## amorphous InGaZnO4 generated with a cooling rate of 270 K/ps, O atom (bonded to 2 In and 2 Ga; 2.67 Å from the defect) at an O vacancy holding two H (charge +2; as one H on metal and a hydroxyl; the missing O was bonded to 2 In and 2 Ga; nearest metals Ga at 1.8 Å, In at 2.0 Å, Ga at 2.4 Å, In at 2.6 Å and In at 3.7 Å)
DFT (r2SCAN) results
remark: not checked against measurements; a learned potential made the glass; without the cell's charged background, about 0.2 eV higher per unit of positive charge; with the core hole its sign may differ
initial-state O 1s binding-energy shift (relative to its element's mean in the defect-free film): 0.70 eV
initial-state O 1s binding-energy shift (relative to the same atom without the defect): 0.41 eV